RPBE run on a single Cu adatom at a close-packed step, with W in every second site of its edge, of Cu(100) (remark: the same calculation in r2SCAN+rVV10 missed its lab check on metal adatoms; the added element's arrangement is assumed) finished: adsorption energy at the step's foot, from the free atom (negative if bound) = -2.999 eV